First-principles data

Within PET-MAD-S 1.6 (machine-learned potential), InGaNSb (R3m) is found to have a lowest optical phonon at the zone centre (negative if imaginary) of 64.27 cm⁻¹.
Within SevenNet-l3i5 (machine-learned potential), the titanium niobium silicide TiNbSi₂ (Immm) is found to have a lowest optical phonon at the zone centre (negative if imaginary) of 115.7 cm⁻¹.
Within PBEsol, the lithium vanadium molybdenum oxide Li₂VMoO₄ (C2/m) is found to have a lowest optical phonon at the zone centre (negative if imaginary) of -492.1 cm⁻¹.
ScGaO3 (C2/m) was studied in PBE, where its lowest optical phonon at the zone centre (negative if imaginary) equals 91.72 cm⁻¹.
Within PBE, Mo3CrN4 (P-6m2) (remark: doubtful) is found to have a lowest optical phonon at the zone centre (negative if imaginary) of 107.2 cm⁻¹.
ordered Sc₀.₆In₀.₄N (Immm) was studied in MACE-MPA-0 (machine-learned potential), where its lowest optical phonon at the zone centre (negative if imaginary) equals 98.97 cm⁻¹.
Within SevenNet-0 (machine-learned potential), ordered GaAs₀.₈Sb₀.₂ (R3m) is found to have a lowest optical phonon at the zone centre (negative if imaginary) of 30.95 cm⁻¹.
the magnesium iron oxide MgFeO₂ (R3̄m) was studied in MACE-MPA-0 (machine-learned potential), where its lowest optical phonon at the zone centre (negative if imaginary) equals 145.0 cm⁻¹.
the hafnium tantalum niobium carbide HfTa₂Nb₂C₅ (Imm2) was studied in PBEsol, where its lowest optical phonon at the zone centre (negative if imaginary) equals 114.5 cm⁻¹.
HfMoN2 (P-6m2) was studied in r2SCAN, where its lowest optical phonon at the zone centre (negative if imaginary) equals 97.88 cm⁻¹.
ordered NiGe₀.₅Si₀.₅ (P2₁/m) was studied in SevenNet-0 (machine-learned potential), where its lowest optical phonon at the zone centre (negative if imaginary) equals 90.39 cm⁻¹.
Al₂CS (P3m1) was studied in PBE, where its lowest optical phonon at the zone centre (negative if imaginary) equals 147.8 cm⁻¹.
Within PET-OMat-S (machine-learned potential), CsSc3Au2Te6 (C2/m) is found to have a lowest optical phonon at the zone centre (negative if imaginary) of -29.97 cm⁻¹.
Within PBEsol, Ga5P4As (Cm) is found to have a lowest optical phonon at the zone centre (negative if imaginary) of 75.06 cm⁻¹.
the platinum palladium nickel silicide PtPd₃Ni₂Si₃ (Amm2) was studied in SevenNet-l3i5 (machine-learned potential), where its lowest optical phonon at the zone centre (negative if imaginary) equals 73.47 cm⁻¹.
the yttrium scandium indium nitride YSc₂In₃N₆ (C2/m) was studied in MACE-MPA-0+D3(BJ) (machine-learned potential), where its lowest optical phonon at the zone centre (negative if imaginary) equals 127.6 cm⁻¹.